According to r2SCAN, an As dangling bond bonded to three Ga in the HfO2/GaAs(110) interfacial region (1.2 Å into the GaAs from interface 2, the lower (110) face of GaAs against HfO2, total charge +1, reaction: among the atoms of As-H + H on an anion, a step that breaks As-H and O-H and forms As-H and As-H) (remark: one path at one site in one model; a more direct path may be much lower; not checked against measurements) has a saddle-point energy referenced to the lone neutral dangling bond, a free H2 molecule and a hole at the GaAs VBM of 1.12 eV.
At the ωB97M-V//r2SCAN+rVV10 level, F(ads) on bare p(2×2) Ge(100) with buckled Ge–Ge dimers (coverage 0.78 per nm²) (remark: the same calculation in r2SCAN+rVV10 missed its lab check) shows an adsorption energy E_ads (negative = exothermic) of -4.46 eV and an adsorption energy E_ads, with ½ E(F2) as the adsorbate reference of -3.64 eV.